- Ga5AlP6 (space group P1), neutral P-on-Ga antisite (site 5 of 5), 24-atom cell, from the pure elements: PET-OMat-S (machine-learned potential) defect formation energy 2.42 eV
- MgPd3N3F3 (space group Pm): PBE theoretical density 5.373 g/cm^3, mean nearest-neighbour (NN) spacing 1.925 angstrom, a-axis length 6.233 angstrom, b-axis length 3.078 angstrom, c lattice constant 7.655 angstrom, interaxial angle β in the conventional cell 111.3 °